crystal & space group & case & theory & remark & highest zone-center phonon [cm-1] \\
\hline
InSn$_2$Sb$_3$ & Cmcm & - & PET-OMat-S (machine-learned potential) & without LO-TO splitting & 122 \\
BaScGeF & P4/nmm & - & GGA-PBEsol & without LO-TO splitting & 250 \\
CoPdNi & Imm2 & - & EAM (force field) & without LO-TO splitting & 245 \\
LuGaSn$_2$ & P4/nmm & - & HSE & without LO-TO splitting & 160 \\
Ta$_2$V$_3$Rh & R-3m & - & BLYP & without LO-TO splitting & 360 \\
C$_6$H$_4$S$_4$ & P2$_1$/c & at 4.5 GPa & rVV10 & without LO-TO splitting & 3172 \\
AgCu$_7$ & R-3m & - & EAM (force field) & without LO-TO splitting & 268 \\
Fe4CoPd2Ni & I4/mmm & - & GGA-PBEsol & without LO-TO splitting & 304 \\
FeCo$_2$Pd & P3m1 & - & GGA-PBEsol & without LO-TO splitting & 278 \\
Mn$_4$Fe$_8$NiPt & C2 & - & MACE-MPA-0 (machine-learned potential) & without LO-TO splitting & 247 \\
Cs$_2$MgI$_4$ & P2$_1$/m & - & r²SCAN & without LO-TO splitting & 278 \\
Rh$_{21}$PdPt$_2$ & Immm & - & SevenNet-l3i5 (machine-learned potential) & without LO-TO splitting & 217 \\
Cs$_2$MgClI$_3$ & Immm & - & PET-OMat-S (machine-learned potential) & without LO-TO splitting & 173 \\
Mo$_2$WGe$_2$ & P4/mbm & - & PET-OMat-S (machine-learned potential) & without LO-TO splitting & 292 \\
Si$_2$H$_2$Cl$_4$ & P2$_1$/c & at 6 GPa & r2SCAN+rVV10 & without LO-TO splitting & 2374 \\
Rb$_2$KCu$_3$Sb$_2$ & R-3m & - & MACE-MPA-0 (machine-learned potential) & without LO-TO splitting & 233 \\
Ca2Nb2O7 & P21 & - & r2SCAN+D3(BJ)-ATM & without LO-TO splitting & 878 \\
PbCdTe$_2$ & R3m & - & PET-OMat-S (machine-learned potential) & without LO-TO splitting & 127 \\
Ba$_2$Zn$_7$Al & P-4m2 & - & SevenNet-0 (machine-learned potential) & without LO-TO splitting & 172 \\
C18H18Br2N2O2 & P-1 & at 2 GPa & r2SCAN+D3(BJ) & without LO-TO splitting & 3410 \\
Zr$_3$Ir$_2$Si$_4$ & C2/m & - & PET-OMat-S (machine-learned potential) & without LO-TO splitting & 444 \\
Sr$_3$Ga$_2$O$_6$ & R-3c & - & MACE-MPA-0 (machine-learned potential) & without LO-TO splitting & 659 \\
Hg$_7$Cu & Cmmm & - & PET-MAD-S 1.6 (machine-learned potential) & without LO-TO splitting & 131 \\
La4InGaN2 & P-6m2 & - & MACE-MPA-0 (machine-learned potential) & without LO-TO splitting & 209 \\
Hg$_4$Te$_2$SSe & Cm & - & Stillinger-Weber (force field) & without LO-TO splitting & 325 \\
SnReS$_4$ & P3m1 & - & rVV10 & without LO-TO splitting & 385 \\
K$_2$MoOCl$_5$ & I4mm & - & MACE-MPA-0 (machine-learned potential) & without LO-TO splitting & 876 \\
Ag$_5$Al$_4$ & Immm & - & PET-OMAD-S (machine-learned potential) & without LO-TO splitting & 299 \\
TiTa$_2$Si$_2$ & P4/mbm & - & MACE-MPA-0 (machine-learned potential) & without LO-TO splitting & 452 \\
Ti6FeGa2 & P-62m & - & MACE-MPA-0 (machine-learned potential) & without LO-TO splitting & 195 \\
Hg$_5$Se$_4$Te & R3m & - & PET-MAD-S 1.6 (machine-learned potential) & without LO-TO splitting & 173 \\
SrAuP & I-4m2 & - & HSE & without LO-TO splitting & 323 \\